bare Ru(0001) versus methylated amorphous SiO2 (a model of SiOCH), with 2.8 Si-CH3 and 1.4 OH per nm², initial uptake of RuO4 after the inhibitor butylphosphonic acid (100 Pa; a full layer wherever it stays), precursor at 10 Pa; transition-state theory on rev-vdW-DF2//r2SCAN+rVV10 (no better than guessing on published processes) (remark: this method missed its lab check on sticking probabilities; first steps on ideal surfaces, not a film's selectivity; one patch of a glass that a learned potential made; the slab may have a lower form; this approach missed its lab check on selectivity; uptake on Ru(0001) may be too low; uptake on SiOCH may be too low); log10 of the uptake rate ratio of Ru(0001) to SiOCH at 150 °C 1.0; log10 of the uptake rate ratio of Ru(0001) to SiOCH at 250 °C 0.6